Simulation summary

Compound & Symmetry & System & Functional & Remark & Result \\
\hline
double perovskite Ba2MgUO6 & - & hydrogen substitutional on oxygen, 1 in 18 & DFT (PBEsol) & - & a 8.348 Å; ⟨d_NN⟩ (dopant site, 2-fold coordination) 2.156 Å; lattice volume change on a per-atom basis 0.337 % \\
InAlAsSb & Cm & - & DFT (r2SCAN) & - & a 28.32 Å; lattice constant b 4.332 Å; c lattice constant 7.516 Å \\
ZrMo4 intermetallic & I4/m, No. 87 & (100) face, 7.2 Å film & hybrid DFT (HSE06) & - & workfunction 4.35 eV \\
Ba3SrNi2Bi2O12 & P-4m2, No. 115 & - & DFT (r2SCAN) & - & volume 13.4 A^3/atom \\
Rb2TeSe2 & Cmc21, No. 36 & - & DFT (LDA) & - & CBM effective mass 0.59 m_e \\
uranium iridium silicide (UIrSi3) & I4mm, No. 107 & (100) face, 6.2 Å film & MS0 & - & mean density of states in a window of roughly ±0.2 eV centred on E_F 0.718 states/eV per atom; spin polarisation in the vicinity of the Fermi level 37.19 %; largest local magnetic moment (spin contribution) 2.504 μB \\
ScZnGe & P63/mmc & - & hybrid DFT (HSE06) & - & mean density of states in a window of roughly ±0.4 eV centred on E_F 0.165 states/eV per atom \\
TiIrAu intermetallic & - & (100)-oriented slab, about 13 Å thick (on the ordered crystal's own axes), with Pt for the outermost Au & DFT (PBEsol) & - & average nearest-neighbor distance 2.617 Å; vertical height h between the lowest and highest atoms 11.38 Å; distance from a substituent to the closest unsubstituted atom of the slab 2.650 Å \\
In5N4P & Cm, No. 8 & sulfur substitutional on nitrogen (site 4 of 4), 1 in 12 & MS-B86bl & - & mean density of states in a window of roughly ±0.4 eV centred on E_F 0.094 states/eV per atom \\
LaAuAsH & P3m1 & (11-20) surface, 10.8 Å film & DFT (r2SCAN) & - & EA 3.91 eV \\
cesium chromium telluride (CsCrTe2) & R-3m, No. 166 & (11-20) face, 4.1 Å film & PBEsol+DMFT & - & largest lasting magnetic moment of any d shell in the paramagnetic regime 3.488 μB; instantaneous d-shell moment (maximum over sites) 3.706 μB \\
VGeSb (100) & P4/nmm, No. 129 & 3.6 Å film & r2SCAN+SOC & - & EA 4.35 eV \\
calcium gold indium germanide (Ca3AuIn3Ge2) & P31m, No. 157 & - & AM05 & - & mean density of states in a window of roughly ±0.4 eV centred on E_F 0.238 states/eV per atom \\
Ag5Cu2 intermetallic & I4/mmm, No. 139 & lithium substitutional on silver (site 3 of 3), 1 in 25 & r2SCAN+D4 & - & mean density of states in a window of roughly ±0.4 eV centred on E_F 0.270 states/eV per atom \\
scandium silicide (Sc5Si3) & P63/mcm, No. 193 & - & DFT (PBEsol) & - & mean density of states in a window of roughly ±0.4 eV centred on E_F 0.700 states/eV per atom \\
rubidium magnesium cadmium fluoride (Rb2MgCdF6) & Fm-3m, No. 225 & copper substitutional on cadmium, 1 in 4 & DFT (r2SCAN) & - & substitutional energy 2.25 eV \\
NaO2Cl & C2/c, No. 15 & selenium substitutional on chlorine, 1 in 6 & optB88-vdW & doubtful & theoretical largest spacing between adjacent energy levels near the Fermi level 1.610 eV \\
Ru2As3P & Pm, No. 6 & bismuth substitutional on phosphorus, 1 in 4 & DFT (r2SCAN) & - & substitutional energy 1.84 eV \\
TiAl (titanium aluminide) & R-3m, No. 166 & (0001) face, 9.1 Å film & HISS & doubtful: it includes the strain energy of another functional's geometry & surface formation energy 0.70 J m-2 \\
Na2ZrTeO6 (11-20) & R-3, No. 148 & 5.5 Å film & hybrid DFT (HSE06) & - & VBM depth below vacuum 7.04 eV \\
α′-CoFe & - & ruthenium substitutional on cobalt, 1 in 16 & DFT (r2SCAN) & doubtful: it includes the strain energy of another functional's geometry & substitutional energy 0.70 eV \\
calcium magnesium sulfide (CaMg2S3) & P-3m1, No. 164 & - & PET-MAD-S 1.6 (machine-learned potential) & - & bulk modulus 73 GPa \\
InGa4As4Sb (010) & Cm, No. 8 & 8.2 Å film & HISS & - & VBM depth below vacuum 5.49 eV \\
A15 Ti3Ir & Pm-3n, No. 223 & rhenium substitutional on iridium, 1 in 8 & DFT (r2SCAN) & - & a 5.000 Å; ⟨d_NN⟩ (dopant site, 12-fold coordination) 2.802 Å; lattice volume change on a per-atom basis 0.258 % \\